r²SCAN predicts that YRhAuCd [Pmmm] has an average DOS within approximately ±0.2 eV of the Fermi level of 0.558 states/eV per atom, an average Fermi velocity of 5.404 10⁵ m/s, an isotropically averaged Drude plasma energy of 5.660 eV and a ρ × λ (directional average) of 10.59 10⁻¹⁶ Ω m².
r²SCAN gives A15 Mo3Ge [Pm-3n] (remark: doubtful: two programs disagree under PBEsol) an average DOS within approximately ±0.4 eV of the Fermi level of 0.484 states/eV per atom.
PET-MAD-S 1.6 (machine-learned potential) predicts that NbAsS [Immm] has a bulk modulus K of 115 GPa.
sX-LDA gives Al3B4N7 [R3m] (P = 10 GPa) a computed lowest direct band-gap energy E_dir of 5.171 eV.
r²SCAN gives In4AlAs2Sb3 [Cm] a V/N of 31.1 A^3/atom.
r2SCAN+rVV10 predicts that RuNi3 [I4/mmm] has a formation energy from the elements of 0.14 eV per atom.
r²SCAN predicts that ordered BeTe0.75Se0.25 [Amm2] has a formation energy from the elements of -0.49 eV per atom.
AM05 predicts that NbPtAg4 [F-43m] (on the lattice of NbPtCu4) has an average DOS within approximately ±0.2 eV of the Fermi level of 0.582 states/eV per atom.
HSE06 gives ordered Cd0.75Mg0.25O [Pmmm] a mass per unit volume of 7.167 g/cm3, an average distance from each atom to its closest neighbor of 2.256 Å, a length of lattice vector a of 3.242 Å, a cell length b of 4.627 Å, a unit-cell edge length c of 6.572 Å and an average Cd-site bond length (6 nearest neighbors) of 2.338 Å.
r²SCAN gives Cs2Li2SnO4 [C2/m] an electron band mass of 0.46 mₑ.
PBEsol predicts that RbBe2F5 [C2] (+2.25% shear strain between [001] and [010]) (remark: without LO-TO splitting) has a highest phonon wavenumber at q = 0 (without LO–TO splitting) of 951 1/cm.
r²SCAN gives ordered AlSb0.75As0.25 [R-3m] (P = 1.5 GPa) (remark: without LO-TO splitting) a highest phonon wavenumber at q = 0 (without LO–TO splitting) of 291 1/cm.
SCAN0 predicts that LuFCl2 [C2/c] has a computed lowest direct band-gap energy E_dir of 7.527 eV.
HSE06 predicts that Sr2OIBr [Ima2] (+1.5% biaxial strain in the (100) plane, other dimensions held) has a computed band gap Eg of 4.61 eV.
rev-vdW-DF2 gives TeSeO6 [R-3] (-1.2% [0001] uniaxial strain) a V/N of 11.1 A^3/atom.
GW (G₀W₀@r2SCAN) gives Ba2Te2SeS [P1] a computed lowest direct band-gap energy E_dir of 2.125 eV.
RPA@r2SCAN gives SrLaIr2P2 [P-3m1] a formation energy from the elements of -0.97 eV per atom.
PBEsol gives TiNiCuAl [P63mc] an elastic tensor component C33 of 298.3 GPa, an elastic tensor component C44 of 58.61 GPa, a ν_VRH of 0.292, an isotropic aggregate VP of 6.490 km s⁻¹, a transverse elastic wave velocity in the polycrystal of 3.519 km s⁻¹ and an elastic-constant Debye temperature TD of 493.5 K.
r2SCAN+rVV10 predicts that Sr3Ti2SnO9 [P-3m1] has a V/N of 12.3 A^3/atom.
r²SCAN gives Ag2CdSiSeTe3 [Cm] (remark: without LO-TO splitting) a highest phonon wavenumber at q = 0 (without LO–TO splitting) of 373 1/cm.
MACE-MPA-0 (machine-learned potential) predicts that Y3RhZn2 [P4/mmm] (remark: without LO-TO splitting) has a highest phonon wavenumber at q = 0 (without LO–TO splitting) of 152 1/cm.
SevenNet-0 (machine-learned potential) gives MnPt2Ga [P4/mmm] (remark: not the ground state) a polycrystalline shear modulus in the Voigt-Reuss-Hill approximation of 16.85 GPa, a VRH Young's modulus of 48.86 GPa, an elastic tensor component C11 of 220.4 GPa, an elastic tensor component C12 of 146.4 GPa, an elastic tensor component C13 of 133.2 GPa and an elastic tensor component C33 of 209.4 GPa.
r²SCAN predicts that Mg2CoSn [P63/mmc] has a V/N of 18.1 A^3/atom.
r2SCAN+D3(BJ) predicts that VF2Cl2 [P2/c] (at 4.5 GPa) has a length of lattice vector a of 4.662 Å, a cell length b of 7.222 Å, a unit-cell edge length c of 4.729 Å, a mass per unit volume of 3.348 g/cm3 and an average distance from each atom to its closest neighbor of 1.970 Å.